Computed values

At the MACE-MPA-0 (machine-learned potential) level, the Hf-Ti-Fe-Cu compound HfTi5Fe4Cu2 (I4/mmm) shows a volume per atom of 13.9 Å3/atom.
At the hybrid DFT (HSE06) level, the indium gallium phosphide In2Ga3P5 (Cm) shows a computed bandgap energy of 2.05 eV. Experiment gives Ga0.6In0.4P (alloy, F-43m) an optical gap of 1.85 eV (approximate, 3.5-4 nm film made by ion implantation on GaP(111), optical absorption).
At the hybrid DFT (HSE06) level, the lanthanum nickel selenide La2NiSe4 (Fmmm) shows a volume per atom of 24.8 Å3/atom.
At the DFT (r2SCAN) level, the strontium calcium telluride SrCaTe4 (P4/nbm) shows a computed bandgap energy of 0.42 eV.
At the DFT (r2SCAN) level, the potassium gold cadmium sulfide KAuCdS2 (P2/c) shows a formation energy per atom of -0.85 eV atom⁻¹.
At the DFT (r2SCAN) level, Cs2CdPb (Cmcm) shows a volume per atom of 48.0 Å3/atom.
According to HSE06+D3, PbH3Br (Cmc21) (under 2.5 GPa) has an a-axis lattice constant of 7.179 Å, a lattice constant b of 5.604 Å, a c of 8.423 Å, a ρ of 5.686 g cm⁻³, a mean NN distance of 1.891 Å and a shortest Br–neighbor distance in the first coordination shell of 2.544 Å.
At the RPA@r2SCAN level, the hafnium vanadium molybdenum nitride HfVMo2N2 (Amm2) shows a formation energy per atom of -0.63 eV atom⁻¹.
At the r2SCAN+SOC level, MoTi4GeSi2 (Imm2) (-2.4% equibiaxial strain in (001)) shows a DOS near EF (about ±0.2 eV) of 0.597 states/eV per atom.
According to DFT (PBEsol), the hafnium tantalum vanadium oxide HfTa2VO8 (C222) (under 3 GPa) has a computed bandgap energy of 0.00 eV.
At the DFT (r2SCAN) level, TiHfGe2O8 (I-4) (-0.8% equibiaxial strain in (001)) shows a computed direct band gap of 3.145 eV.
According to mBEEF, the rubidium lanthanum yttrium oxide Rb2LaYO4 (P2/m) has a hole effective mass (harmonic mean over directions) of 1.223 m₀.